1. Ti3P-type Ta<sub>3</sub>Si: r2SCAN net moment 0.00 μB per atom
2. Ta3WCN3 (space group Pmm2, no. 25): r2SCAN net moment 0.00 μB per atom
3. L12 trinickel aluminide: r2SCAN net moment 0.23 μB per atom [expt.: saturation moment per atom 0.0563 μB (magnetization measurement)]
4. TaVCr (space group Cmcm, orthorhombic): PBEsol net moment 0.00 μB per atom
5. YZr<sub>8</sub>Al<sub>3</sub> (space group P4/mmm, tetragonal): r2SCAN net moment 0.00 μB per atom
6. MnFe (space group Pmma, orthorhombic): r2SCAN net moment 0.00 μB per atom
7. HfW2GaC2 (space group P63/mmc): r2SCAN net moment 0.00 μB per atom
8. Pa2Si (space group P6222): r2SCAN net moment 0.00 μB per atom
9. La<sub>2</sub>Co<sub>3</sub>Si<sub>5</sub> (space group Ibam, orthorhombic): r2SCAN (remark: the magnetic order is undecided) net moment 0.00 μB per atom
10. CrBe2 (space group P63/mmc): PBEsol net moment 0.00 μB per atom
11. Sc<sub>3</sub>Bi (space group Pm-3m, cubic): r²SCAN+rVV10 net moment 0.85 μB per atom
12. La<sub>3</sub>S<sub>4</sub>Br (space group Pnma, orthorhombic): r²SCAN+rVV10 net moment 0.00 μB per atom